Cd₃Zn₃TeS₂Se₃(101̄0) surface (P31m, trigonal), 12.6-Å-thick slab by Stillinger-Weber (force field) => γ_surf 0.86 J m⁻²
L10 NiPt by SevenNet-l3i5 (machine-learned potential) => mean atomic volume 13.4 A^3/atom
Mg₂Ga₃AlO₈ (magnesium gallium aluminum oxide) (R3̄m, rhombohedral) by BLYP (remark: doubtful: it includes the strain energy of another functional's geometry) => formation enthalpy -2.47 eV per atom
TeSe₅ (P1, triclinic), neutral selenium vacancy (site 2 of 5), 30 atoms per supercell by PBEsol => avg. 1NN radial relaxation around the defect (+ outward, − inward) -0.066 angstrom, maximum displacement of a host atom from its unrelaxed position 0.162 angstrom